First-principles data

According to PBEsol on r2SCAN geometries, Be_Os in osmium in P6_3/mmc, No. 194 (remark: not checked against measurements) has a dissolution energy of Be, referenced to bulk Be of 1.04 eV.

According to PBE0-D3(BJ) on r2SCAN+rVV10 geometries, one Ar atom in WO3 (amorphous) (energetically preferred site in one glass model, centered 3.15 Å from the nearest atom of the unperturbed network, closest approach Ar–O at 3.19 Å) (remark: not checked against measurements; a learned potential made the glass; its cells are open ones, with large voids) has an incorporation energy E_inc (free-gas reference, negative means bound) of -0.24 eV.